{"formula": "Hf3Sc2N4", "sg": "P-3m1, trigonal", "case": "Bi-on-Hf substitution (3-fold site), on 1 of 12 sublattice sites", "xc": "r2SCAN+SOC", "density of states within about 0.4 eV of the Fermi level [states/eV per atom]": 0.250}
{"formula": "V2Se3", "sg": "C2/m, monoclinic", "xc": "HSE06+D3(BJ)", "density of states within about 0.4 eV of the Fermi level [states/eV per atom]": 0.229}